{"formula": "amorphous As2Se3", "case": "reaction As-Se + H2O → As-OH + H-Se of one molecule with one As-Se bond, at one 2.5 Å bond picked as typical, with the attacked As bonded to 3 Se, and the leaving Se to 2 As at an angle of 88° to the bond", "xc": "PBE0-D3(BJ) on r²SCAN+rVV10 geometries", "remark": "the same calculation in r2SCAN+rVV10 missed its lab check on reaction energies; a learned potential made the glass; the attacked bond doesn't fully break", "ΔE_rxn (vs. free molecule + empty glass, negative = favourable) [eV]": 0.93}